First-principles data

V2Ta3C5 [R-3m], v(Ta)⁰ (site 1 of 2), 40-atom host supercell | PBEsol | electronic density of states near the Fermi level (within about 0.4 eV) 0.355 states/eV per atom